{"formula": "HoPdSn", "sg": "Pnma", "xc": "r²SCAN", "interband ε2 (3 eV)": 10, "interband ε2 (5 eV)": 8.7}
{"formula": "YMg16Al12", "sg": "I-43m", "xc": "r²SCAN", "interband ε2 (3 eV)": 9.0, "interband ε2 (5 eV)": 1.7}
{"formula": "tetragonal SrNiRuP₂", "sg": "I-4m2", "xc": "r²SCAN", "interband ε2 (0.5 eV)": 38, "interband ε2 (0.75 eV)": 30, "interband ε2 (1 eV)": 18, "interband ε2 (1.25 eV)": 17, "interband ε2 (1.5 eV)": 13, "interband ε2 (2 eV)": 12}
{"formula": "tetragonal LiBaCuAs₂", "sg": "I-4m2", "xc": "r²SCAN", "interband ε2 (3 eV)": 9.6, "interband ε2 (5 eV)": 8.7}
{"formula": "tetragonal SrNb₂As₂", "sg": "I4/mmm", "xc": "r²SCAN", "interband ε2 (3 eV)": 14, "interband ε2 (5 eV)": 7.6}
{"formula": "tetragonal TiV₂Rh₉", "sg": "P4/mmm", "xc": "r²SCAN", "interband ε2 (0.5 eV)": 39, "interband ε2 (0.75 eV)": 52, "interband ε2 (1 eV)": 69, "interband ε2 (1.25 eV)": 67, "interband ε2 (1.5 eV)": 69, "interband ε2 (2 eV)": 65}
{"formula": "orthorhombic Sr₂Cu₅Al₅", "sg": "Amm2", "xc": "r²SCAN", "interband ε2 (0.5 eV)": 90, "interband ε2 (0.75 eV)": 44, "interband ε2 (1 eV)": 26, "interband ε2 (1.25 eV)": 24, "interband ε2 (1.5 eV)": 25, "interband ε2 (2 eV)": 26}
{"formula": "NiAs-type PtPb", "xc": "r²SCAN", "interband ε2 (0.5 eV)": 25, "interband ε2 (0.75 eV)": 28, "interband ε2 (1 eV)": 38, "interband ε2 (1.25 eV)": 31, "interband ε2 (1.5 eV)": 31, "interband ε2 (2 eV)": 15}
{"formula": "NiRh4CuIn2", "sg": "P4/mmm", "xc": "r²SCAN", "interband ε2 (3 eV)": 11, "interband ε2 (5 eV)": 5.9}
{"formula": "hexagonal Sc₈CoGa₃", "sg": "P6₃mc", "xc": "r²SCAN", "interband ε2 (0.5 eV)": 51, "interband ε2 (0.75 eV)": 33, "interband ε2 (1 eV)": 33, "interband ε2 (1.25 eV)": 35, "interband ε2 (1.5 eV)": 31, "interband ε2 (2 eV)": 21}
{"formula": "tetragonal La₃Cu₂", "sg": "P4/mbm", "xc": "r²SCAN", "interband ε2 (0.5 eV)": 124, "interband ε2 (0.75 eV)": 84, "interband ε2 (1 eV)": 52, "interband ε2 (1.25 eV)": 35, "interband ε2 (1.5 eV)": 26, "interband ε2 (2 eV)": 14}
{"formula": "tetragonal ordered Zr₀.₅Ti₁.₅Cu", "sg": "P4mm", "xc": "r²SCAN", "interband ε2 (3 eV)": 11, "interband ε2 (5 eV)": 8.4}
{"formula": "orthorhombic BaPt₂Zn₃", "sg": "Cmcm", "xc": "r²SCAN", "interband ε2 (3 eV)": 8.6, "interband ε2 (5 eV)": 5.8}
{"formula": "tetragonal NiPdAl₂", "sg": "P4/mmm", "xc": "r²SCAN", "interband ε2 (3 eV)": 16, "interband ε2 (5 eV)": 7.5}
{"formula": "La2InN", "sg": "Cmcm", "xc": "r²SCAN", "interband ε2 (0.5 eV)": 28, "interband ε2 (0.75 eV)": 25, "interband ε2 (1 eV)": 21, "interband ε2 (1.25 eV)": 19, "interband ε2 (1.5 eV)": 18, "interband ε2 (2 eV)": 19}
{"formula": "tetragonal Ag₉Au₂Zn", "sg": "P4/mmm", "xc": "r²SCAN", "interband ε2 (0.5 eV)": 100, "interband ε2 (0.75 eV)": 31, "interband ε2 (1 eV)": 12, "interband ε2 (1.25 eV)": 5.7, "interband ε2 (1.5 eV)": 3.3, "interband ε2 (2 eV)": 1.6}